Simulation summary

Compound & Symmetry & System & Method & Remark & Ionization potential [eV] \\
\hline
trigonal InGaAs$_2$ & P3m1 & (11$\bar{2}$0) face, 10.5 Å film & DFT (PBE) & - & 5.0 \\
rhombohedral Cs$_4$PBr & R$\bar{3}$m & (11$\bar{2}$0) face, 15.6 Å film & DFT (PBE) & - & 1.9 \\
monoclinic Ga$_2$TeSe & Cm & isolated sheet, 4 layers & DFT-LDA & doubtful & 5.1 \\
monoclinic WMoS$_2$Te$_2$ & Pm & isolated sheet, 1 layer & optB86b-vdW & doubtful & 5.2 \\